Computed values

C6H6* on CN-precovered Mo(110), 4.5 CN nm⁻² (1.12 nm² cell) was studied in rev-vdW-DF2 (remark: the layer rearranges into a higher form than its reference, and a lower one may exist), where its minimum adsorbate–surface C–Mo distance equals 2.24 Å and its maximum C–C bond distance in the adsorbate equals 1.46 Å.